DFT results

According to rev-vdW-DF2, Ti(cyclo[CCHCHCHCH])Cp adsorbed on Al-terminated Al3Ti(110) has a d(Ti_ads–Al_surf), shortest of 2.78 Å, a shortest Ti_ads–Ti_surf distance of 2.81 Å, a d(C_ads–Al_surf), shortest of 2.06 Å, a maximum Ti-C bond length within the adsorbate of 2.44 Å and a max. C-C bond length (adsorbate) of 1.48 Å.